Calculated properties

Crystal  Space group  System  Theory  Remark  Result
orthorhombic Zr₄CN₂O  Cmmm  -  LDA  doubtful: it includes the strain energy of another functional's geometry  ΔEf -2.14 eV per atom
orthorhombic TiSi₃O₈  Immm  -  r2SCAN  -  ΔEf -2.95 eV per atom
Ti3VC2P2  P3m1  (11-20) surface, 7.8 Å film  WC  doubtful: it includes the strain energy of another functional's geometry  surface energy σ 2.67 J m⁻²
triclinic Fe₂Cs₂TeI₇  P1  close pair  WC  not the ground state; doubtful: it includes the strain energy of another functional's geometry  pair interaction energy (negative = attractive) -0.811 eV